{"compound": "SrAlF6", "space_group": "Fm-3m", "method": "LDA", "density of states within about 0.2 eV of the Fermi level [states/eV per atom]": 1.554, "shear modulus (Hill average) [GPa]": 17.58, "Young's modulus (Hill average) [GPa]": 48.08, "elastic constant C11 [GPa]": 150.0, "elastic constant C12 [GPa]": 15.76, "elastic constant C44 [GPa]": 3.76}
{"compound": "Al₇P₃Bi₂Sb₂", "space_group": "R3m", "method": "PET-OMAD-S (machine-learned potential)", "bulk modulus [GPa]": 58}
{"compound": "Sc₃VO₄Br₄", "space_group": "Fmm2", "system": "at 1.5 GPa", "method": "vdW-DF2", "volume [Å³ per atom]": 20}
{"compound": "AgAuN₄Te₂", "space_group": "P1̄", "method": "rVV10", "mean electron mass [electron masses]": 0.82}
{"compound": "V5Ga", "space_group": "Cmmm", "method": "HSE06", "volume [Å³ per atom]": 13}
{"compound": "Sr2Mg3O5", "space_group": "Immm", "system": "+1.6% uniaxial strain along [001]", "method": "rigid-ion Morse (force field)", "lowest optical phonon at the zone centre (negative if imaginary) [cm⁻¹]": 62.04}
{"compound": "Ta-Nb-Cr-Mo compound TaNb₂Cr₂Mo", "space_group": "Cmmm", "method": "PBEsol", "lowest optical phonon at the zone centre (negative if imaginary) [cm⁻¹]": 68.47}
{"compound": "RbClF₂", "space_group": "R3̄m", "method": "PBEsol", "volume [Å³ per atom]": 26}
{"compound": "NbVW2", "space_group": "F-43m", "method": "PBEsol", "volume [Å³ per atom]": 15}
{"compound": "SrHfO3", "space_group": "Cmcm", "method": "HSE06", "calculated band gap [eV]": 4.7, "lab value": "SrHfO3 (cubic perovskite, Pm-3m): band gap 6.1 eV"}
{"compound": "FeSi-type PdAl", "system": "+2.25% shear strain between [110] and [001]", "method": "r²SCAN", "mean distance to the nearest neighbour [Å]": 2.555, "shortest distance from Pd to its first shell of neighbours [Å]": 2.535, "longest distance from Pd to its first shell of neighbours [Å]": 3.032}
{"compound": "Ba-Ca-Bi compound Ba₂CaBi₂", "space_group": "P3̄m1", "method": "PBEsol", "elastic constant C44 [GPa]": 13.22, "highest zone-centre vibration of the computed cell [cm⁻¹]": 122.1, "energy of mixing from Ba3Bi2 and Ca3Bi2 in the P-3m1 structure [meV/atom]": 50.71, "Poisson's ratio (Hill average)": 0.346, "longitudinal speed of sound in a polycrystal [km/s]": 2.580, "transverse speed of sound in a polycrystal [km/s]": 1.252}